Calculated properties

* amorphous InGaZnO4 (a-InGaZnO4), Zn atom (bonded to 5 O; 3.82 Å from the defect) at an O vacancy holding one H (charge +1; as H on metal; the missing O was bonded to 3 In and 1 Ga; nearest metals In at 1.9 Å, In at 2.1 Å, Ga at 2.4 Å, In at 2.4 Å and Ga at 3.3 Å): HSE06 on r²SCAN geometries (remark: such values missed their lab check; a learned potential made the glass; includes a lasting rearrangement of the glass) ⁶⁷Zn quadrupolar coupling constant C_Q -13.9 MHz